Calculated properties

TaWMo2C4 (space group P-6m2), -3% uniaxial strain along [1-100] by PBEsol -> density of states N(E) averaged over approximately E_F ± 0.2 eV 0.309 states/eV per atom, strain energy per atom 4.799 meV atom⁻¹, uniaxial stress (tension positive) -4.116 GPa
trigonal GaAlSb2 (space group P3m1) by PBEsol -> density 4.877 g/cm³, mean distance to the closest neighbouring atom 2.656 Å, lattice parameter a 4.329 Å, cell parameter along the c axis 7.136 Å, mean distance d_avg of the 4 nearest atoms from the Sb site 2.659 Å
trigonal InAlN2 (space group P3m1) by PBEsol -> bulk modulus B 162 GPa
tetragonal Hf2VSiO8 (space group P-4m2), at 1.5 gigapascals by PBE -> largest local magnetic moment (spin contribution) 1.010 μB
trigonal In3AlSbAs3 (space group P3m1) by r2SCAN -> average volume per atom 28.7 A^3/atom
spinel Ge3N4, at 6 gigapascals by PBEsol -> average volume per atom 9.7 A^3/atom
monoclinic Bi2Sb2P3I3 (space group Cm) by PET-OMAD-S (machine-learned potential) -> enthalpy of formation 0.10 eV per atom
orthorhombic H2Mg2SiO5 (space group Imm2), (001) in-plane biaxial strain of +2% by PBEsol (remark: doubtful) -> harmonic average of the effective mass of holes over crystal directions 6.206 m_0
tetragonal Ba2HfO4 (space group I4/mmm), at 12 gigapascals by TASK -> computed band-gap energy 4.82 eV
BaTe2 (space group I4/mcm), +2% biaxial strain in the (001) plane by r2SCAN -> harmonic average of the effective mass of holes over crystal directions 0.433 m_0, strain energy per atom 6.001 meV atom⁻¹, mean biaxial stress (tension positive) 1.239 GPa
tetragonal Sn2PbSi (space group P-4m2) by PW91 (remark: doubtful) -> density of states N(E) averaged over approximately E_F ± 0.2 eV 0.149 states/eV per atom
Pb2AlTaO6 (space group P4/mmm) by PBE -> average volume per atom 12.6 A^3/atom